At the LDA level, orthorhombic Pca2₁ ZrO2 ((111)-oriented film, ε = -3% (biaxial), monodomain, x1 along the long cell axis, x3 along P referenced to fluorite) (remark: not checked against measurements) shows an effective piezoelectric coefficient d33,f of a clamped film along the film normal of -4.16 pm/V.
According to r²SCAN, polar o-HfO2 with 6.25% of the cations replaced by Sc and 1.56% of the O sites left vacant as compensation (one Hf30Sc2O63 quasi-random supercell as a single-domain (001) film, equibiaxial strain of +2%, Voigt axes set with 1 on the long axis and 3 on the polarization vector counted from the fluorite structure) (remark: not checked against measurements) has an effective piezoelectric coefficient d33,f of a clamped film along the film normal of -5.20 pm/V.
At the r²SCAN level, polar orthorhombic (Pca21) ZrO2 with Ga on 6.25% of the cation sites and compensating vacancies on 1.56% of the O sites ((001) film at -3% biaxial strain, one quasi-random Zr30Ga2O63 cell, single domain, axis 1 the long one and 3 along the polarization as counted from fluorite) (remark: not checked against measurements; functionals disagree widely) shows an effective piezoelectric coefficient d33,f of a clamped film along the film normal of 0.33 pm/V.
According to LDA, wurtzite AlN with Ca on 8.33% of the cation sites and Ti on 8.33% of the cation sites ((0001) film at -2% biaxial strain, one quasi-random Al40Ca4Ti4N48 cell, single domain) (remark: the same calculation in r2SCAN+rVV10 missed its lab check) has an effective piezoelectric coefficient d33,f of a clamped film along the film normal of 4.16 pm/V.
At the LDA level, wurtzite GaN doped with 16.7% Lu on the cation sites ((0001) film, -2% biaxial strain, one Ga40Lu8N48 SQS, single-domain) (remark: the same calculation in r2SCAN+rVV10 missed its lab check) shows an effective piezoelectric coefficient d33,f of a clamped film along the film normal of 2.39 pm/V.
According to r²SCAN, polar o-HfO2 with 12.5% of the cations replaced by Al and 3.12% of the O sites left vacant as compensation (one Hf28Al4O62 quasi-random supercell as a single-domain (001) film, equibiaxial strain of -2%, Voigt axes set with 1 on the long axis and 3 on the polarization vector counted from the fluorite structure) (remark: not checked against measurements; a more distorted form of the stress-free polar phase is lower) has an effective piezoelectric coefficient d33,f of a clamped film along the film normal of -4.21 pm/V.
According to r²SCAN+rVV10, wurtzite AlN doped with 4.17% B on the cation sites ((0001) film, -1% biaxial strain, one Al46B2N48 SQS, single-domain) (remark: this method missed its lab check) has an effective piezoelectric coefficient d33,f of a clamped film along the film normal of 3.03 pm/V.
According to r²SCAN, wurtzite Al0.75Sc0.25N doped with 8.33% Y on the cation sites ((0001) film, -2% biaxial strain, one Al32Sc12Y4N48 SQS, single-domain) (remark: the same calculation in r2SCAN+rVV10 missed its lab check) has an effective piezoelectric coefficient d33,f of a clamped film along the film normal of 6.81 pm/V.
At the r²SCAN+rVV10 level, polar o-HfO2 with 6.25% of the cations replaced by Al and 1.56% of the O sites left vacant as compensation (one Hf30Al2O63 quasi-random supercell as a single-domain (001) film, equibiaxial strain of -2%, Voigt axes set with 1 on the long axis and 3 on the polarization vector counted from the fluorite structure) (remark: not checked against measurements) shows an effective piezoelectric coefficient d33,f of a clamped film along the film normal of -1.14 pm/V.
At the r²SCAN+rVV10 level, wurtzite-structure AlN containing 8.33 at.% zinc and 8.33 at.% silicon relative to total cations ((0001) film, -2% biaxial strain, one Al40Zn4Si4N48 SQS, single-domain) (remark: this method missed its lab check) shows an effective piezoelectric coefficient d33,f of a clamped film along the film normal of 2.43 pm/V.
According to r²SCAN, polar o-ZrO2 with 3.12% of the cations replaced by Ba and 1.56% of the O sites left vacant as compensation (one Zr31BaO63 quasi-random supercell as a single-domain (001) film, equibiaxial strain of -2%, Voigt axes set with 1 on the long axis and 3 on the polarization vector counted from the fluorite structure) (remark: not checked against measurements; functionals disagree widely) has an effective piezoelectric coefficient d33,f of a clamped film along the film normal of -2.09 pm/V.
According to r²SCAN, the polar Pca2₁ phase of HfO2 doped with N on 3.12% of anion sites and compensated by vacancies on 1.56% of O sites (Hf32O61N2 supercell, -2% biaxial strain in the (111) film plane, monodomain, long axis in direction 1 and fluorite-referenced polarization in direction 3) (remark: not checked against measurements) has an effective piezoelectric coefficient d33,f of a clamped film along the film normal of -2.41 pm/V.
According to LDA, polar o-Hf0.5Zr0.5O2 with 3.12% of the cations replaced by Mg and 1.56% of the O sites left vacant as compensation (one Zr16Hf15MgO63 quasi-random supercell as a single-domain (111) film, equibiaxial strain of -3%, Voigt axes set with 1 on the long axis and 3 on the polarization vector counted from the fluorite structure) (remark: not checked against measurements) has an effective piezoelectric coefficient d33,f of a clamped film along the film normal of -3.99 pm/V.
According to r²SCAN, wurtzite GaN doped with 41.7% Sc on the cation sites ((0001) film, +2% biaxial strain, one Ga28Sc20N48 SQS, single-domain) (remark: the same calculation in r2SCAN+rVV10 missed its lab check) has an effective piezoelectric coefficient d33,f of a clamped film along the film normal of 17.35 pm/V.
At the GGA-PBEsol level, polar o-HfO2 with 6.25% of the cations replaced by Gd and 1.56% of the O sites left vacant as compensation (one Hf30Gd2O63 quasi-random supercell as a single-domain (001) film, equibiaxial strain of +2%, Voigt axes set with 1 on the long axis and 3 on the polarization vector counted from the fluorite structure) (remark: not checked against measurements) shows an effective piezoelectric coefficient d33,f of a clamped film along the film normal of -5.88 pm/V.
At the r²SCAN level, polar orthorhombic ZrO2 with Ce substituting for 6.25% of the cations (one Zr30Ce2O64 quasi-random supercell as a single-domain (111) film, equibiaxial strain of -3%, Voigt axes set with 1 on the long axis and 3 on the polarization vector counted from the fluorite structure) (remark: not checked against measurements) shows an effective piezoelectric coefficient d33,f of a clamped film along the film normal of -7.49 pm/V.
At the GGA-PBEsol level, wurtzite-structure AlN containing 25 at.% magnesium and 12.5 at.% tantalum relative to total cations ((0001) film, +2% biaxial strain, one Al30Mg12Ta6N48 SQS, single-domain) (remark: the same calculation in r2SCAN+rVV10 missed its lab check) shows an effective piezoelectric coefficient d33,f of a clamped film along the film normal of 20.50 pm/V.
At the r²SCAN+rVV10 level, polar o-HfO2 with 6.25% of the cations replaced by Nd and 1.56% of the O sites left vacant as compensation (one Hf30Nd2O63 quasi-random supercell as a single-domain (111) film, equibiaxial strain of -2%, Voigt axes set with 1 on the long axis and 3 on the polarization vector counted from the fluorite structure) (remark: not checked against measurements) shows an effective piezoelectric coefficient d33,f of a clamped film along the film normal of -4.35 pm/V.
According to GGA-PBEsol, polar orthorhombic (Pca21) ZrO2 with Mg on 3.12% of the cation sites and compensating vacancies on 1.56% of the O sites ((111) film at +1% biaxial strain, one quasi-random Zr31MgO63 cell, single domain, axis 1 the long one and 3 along the polarization as counted from fluorite) (remark: not checked against measurements) has an effective piezoelectric coefficient d33,f of a clamped film along the film normal of -0.86 pm/V.
At the LDA level, wurtzite GaN with Y on 16.7% of the cation sites ((0001) film at -2% biaxial strain, one quasi-random Ga40Y8N48 cell, single domain) (remark: the same calculation in r2SCAN+rVV10 missed its lab check) shows an effective piezoelectric coefficient d33,f of a clamped film along the film normal of 2.91 pm/V.
According to GGA-PBEsol, wurtzite AlN with Gd on 33.3% of the cation sites ((0001) film at -1% biaxial strain, one quasi-random Al32Gd16N48 cell, single domain) (remark: the same calculation in r2SCAN+rVV10 missed its lab check) has an effective piezoelectric coefficient d33,f of a clamped film along the film normal of 7.20 pm/V.
At the r²SCAN+rVV10 level, polar orthorhombic (Pca21) ZrO2 with Ca on 3.12% of the cation sites and compensating vacancies on 1.56% of the O sites ((111) film at -1% biaxial strain, one quasi-random Zr31CaO63 cell, single domain, axis 1 the long one and 3 along the polarization as counted from fluorite) (remark: not checked against measurements) shows an effective piezoelectric coefficient d33,f of a clamped film along the film normal of -3.23 pm/V.
According to r²SCAN, wurtzite-structure GaN containing 8.33 at.% calcium and 8.33 at.% zirconium relative to total cations ((0001) film, -2% biaxial strain, one Ga40Ca4Zr4N48 SQS, single-domain) (remark: the same calculation in r2SCAN+rVV10 missed its lab check) has an effective piezoelectric coefficient d33,f of a clamped film along the film normal of 2.08 pm/V.
According to r²SCAN+rVV10, polar o-HfO2 with 3.12% of the cations replaced by Mg and 1.56% of the O sites left vacant as compensation (one Hf31MgO63 quasi-random supercell as a single-domain (001) film, equibiaxial strain of 0%, Voigt axes set with 1 on the long axis and 3 on the polarization vector counted from the fluorite structure) (remark: not checked against measurements) has an effective piezoelectric coefficient d33,f of a clamped film along the film normal of -3.10 pm/V.
At the r²SCAN level, wurtzite AlN with Zn on 8.33% of the cation sites and Hf on 8.33% of the cation sites ((0001) film at +2% biaxial strain, one quasi-random Al40Zn4Hf4N48 cell, single domain) (remark: the same calculation in r2SCAN+rVV10 missed its lab check) shows an effective piezoelectric coefficient d33,f of a clamped film along the film normal of 7.98 pm/V.
At the GGA-PBEsol level, polar o-ZrO2 with 6.25% of the cations replaced by Sc and 1.56% of the O sites left vacant as compensation (one Zr30Sc2O63 quasi-random supercell as a single-domain (001) film, equibiaxial strain of -3%, Voigt axes set with 1 on the long axis and 3 on the polarization vector counted from the fluorite structure) (remark: not checked against measurements; functionals disagree widely) shows an effective piezoelectric coefficient d33,f of a clamped film along the film normal of -0.72 pm/V.
At the r²SCAN+rVV10 level, polar o-HfO2 co-doped on the cation sublattice with Al (12.5%) and Ta (12.5%) (stress-free, one Hf24Al4Ta4O64 SQS, monodomain, 1 = long axis, 3 = polarization direction with fluorite as the nonpolar reference) (remark: not checked against measurements) shows a clamped-film piezoelectric coefficient d33,f along c of -7.02 pm/V.
At the r²SCAN level, wurtzite-structure AlN containing 16.7 at.% magnesium and 16.7 at.% zirconium relative to total cations ((0001) film, +2% biaxial strain, one Al32Mg8Zr8N48 SQS, single-domain) (remark: the same calculation in r2SCAN+rVV10 missed its lab check) shows an effective piezoelectric coefficient d33,f of a clamped film along the film normal of 15.83 pm/V.
According to r²SCAN+rVV10, polar orthorhombic (Pca21) HfO2 with Gd on 12.5% of the cation sites and compensating vacancies on 3.12% of the O sites ((001) film at -2% biaxial strain, one quasi-random Hf28Gd4O62 cell, single domain, axis 1 the long one and 3 along the polarization as counted from fluorite) (remark: not checked against measurements; functionals disagree widely) has an effective piezoelectric coefficient d33,f of a clamped film along the film normal of -1.18 pm/V.
According to GGA-PBEsol, wurtzite AlN with Sc on 25% of the cation sites ((0001) film at -1% biaxial strain, one quasi-random Al36Sc12N48 cell, single domain) (remark: not checked against measurements) has an effective piezoelectric coefficient d33,f of a clamped film along the film normal of 8.10 pm/V.
At the LDA level, polar o-Hf0.5Zr0.5O2 with 12.5% of the cations replaced by Sc and 3.12% of the O sites left vacant as compensation (one Hf14Zr14Sc4O62 quasi-random supercell as a single-domain (001) film, equibiaxial strain of +2%, Voigt axes set with 1 on the long axis and 3 on the polarization vector counted from the fluorite structure) (remark: not checked against measurements) shows an effective piezoelectric coefficient d33,f of a clamped film along the film normal of -3.84 pm/V.
At the GGA-PBEsol level, polar orthorhombic (Pca21) Hf0.5Zr0.5O2 with Ce on 6.25% of the cation sites ((001) film at +3% biaxial strain, one quasi-random Hf15Zr15Ce2O64 cell, single domain, axis 1 the long one and 3 along the polarization as counted from fluorite) (remark: not checked against measurements) shows an effective piezoelectric coefficient d33,f of a clamped film along the film normal of -8.23 pm/V.